Computed values

## clean Mo(110) surface, reaction Ru(tmm)(CO)3 → C7H5O3Ru* + H* (by C-H scission; Ru(tmm)(CO)3 = tricarbonyl(trimethylenemethane)ruthenium), 1.12 nm² supercell
r2SCAN+rVV10 results
Bader atomic charge of the Mo atom taking part in the reaction, at the transition state: 0.30 e
Bader atomic charge of the C atom taking part in the reaction, at the transition state: -0.51 e
Bader atomic charge of the H atom taking part in the reaction, at the transition state: -0.15 e